Simulation summary

Calculations on the reaction BuSH → SBu* + H* (by S-H scission; BuSH = butanethiol) on clean Mo(110) surface (1.12 nm² supercell) with r2SCAN+rVV10 yield a Bader charge on the reacting Mo atom in the transition state of 0.01 e, a Bader charge on the reacting S atom in the transition state of -0.35 e and a Bader charge on the reacting H atom in the transition state of -0.05 e.
With r2SCAN+rVV10, we obtain for the reaction O-H* + MoO2Cl2 → O-MoO2Cl* + HCl at a full inhibitor layer of (dimethylamino)trimethylsilane (bound by SiMe3(NMe2) + H* → SiC3H9* + C2H7N; 2.5 per nm²) on (101)-oriented α-cristobalite SiO2 with single ≡Si–OH groups at a surface concentration of 4.9 nm⁻² (1.63 nm² supercell) a Bader charge on the reacting Mo atom in the transition state of 2.57 e and a Bader charge on the reacting Cl atom in the transition state of -0.64 e.